LDA gives monoclinic CdZnMg4O6 (space group Pm) (remark: doubtful: it includes the strain energy of another functional's geometry) an energy of mixing from Mg2ZnO3 and Mg2CdO3 in the P21/m structure of 15.45 meV/atom.